Simulation summary

The neutral Zr_Pb defect in Pb3SbZr5 (P6_3/mcm) (supercell size: 36 atoms) was studied in rev-vdW-DF2, where its electronic DOS in a window of about ±0.4 eV centered on the Fermi energy equals 0.631 states/eV per atom.
Within r2SCAN+SOC, the neutral Sn_Y defect in Pd2SnY (P6_3/mmc) (supercell size: 32 atoms) is found to have an electronic DOS in a window of about ±0.4 eV centered on the Fermi energy of 0.417 states/eV per atom.
Within PBEsol, the neutral V_Ru defect in GeRuTa (P-6m2) (supercell size: 36 atoms) is found to have an electronic DOS in a window of about ±0.4 eV centered on the Fermi energy of 0.559 states/eV per atom.
The neutral Ga_Fe defect in CCrFe2Ga (P4/mmm) (supercell size: 30 atoms) was studied in r²SCAN, where its electronic DOS in a window of about ±0.4 eV centered on the Fermi energy equals 0.619 states/eV per atom, its spin polarisation in the vicinity of the Fermi level equals -27.33 %, its cell spin magnetic moment equals 34.74 μ_B and its maximum local spin moment equals 2.240 μ_B.
Within PBEsol+U, HfO8Ti2W (Cmmm) is found to have an electronic DOS in a window of about ±0.4 eV centered on the Fermi energy of 0.469 states/eV per atom.
Within r2SCAN+rVV10+SOC, the In_Mg defect in MgRhY2 (P4/mmm) (1-in-8 replacement) is found to have an electronic DOS in a window of about ±0.4 eV centered on the Fermi energy of 0.668 states/eV per atom.
The Hg_Cu defect in As4Cu2Sr3Zn2 (P-3m1) (1-in-6 replacement) was studied in HSE12, where its electronic DOS in a window of about ±0.4 eV centered on the Fermi energy equals 0.119 states/eV per atom.
The Sn_Sb defect in HfNb2Sb (Cmcm) (25% Sn substitution) was studied in PBEsol, where its electronic DOS in a window of about ±0.4 eV centered on the Fermi energy equals 0.733 states/eV per atom.